- breakdown of CH₂C(O)CHN(CH₂)CH₂O already adsorbed on copper (111) into CH₂NCHC(CH₂)O* and HCHO*: rev-vdW-DF2 N–C distance in the transition state, breaking bond 1.95 Å, TS imaginary mode frequency with a frozen slab (absolute value) 157 cm^-1, transition-state net Bader charge of the adsorbate -0.95 e, zero-point energy correction to the forward activation energy -0.09 eV